DFT results

1. fluorinated monoclinic ZrO2(-111), with 18.0 F per nm², etch step *ZrF4 + *O + HF(g) + HF(g) → *ZrF4-F + *O-H + HF(g) (HF splitting its H-F bond over ZrF4 and O, with a second HF as the proton's relay), at a site with one Zr that starts bonded to O at 1.97, O at 1.99, O at 2.24, F at 2.02, F at 2.07, F at 2.16 and F at 2.36 Å, 1.33 nm² cell: r2SCAN+rVV10 (remark: the surface is metastable, as it has a lower form) Zr-F distance at the transition state (a bond that the reaction forms) 2.07 Å, F-H distance at the transition state (a bond that the reaction forms) 1.04 Å, O-H distance at the transition state (a bond that the reaction forms) 1.15 Å, F-H distance at the transition state (a bond that the reaction breaks, shorter of two) 1.23 Å, F-H distance at the transition state (a bond that the reaction breaks, longer of two) 1.29 Å, lower bound on the imaginary frequency of the transition state 432 cm⁻¹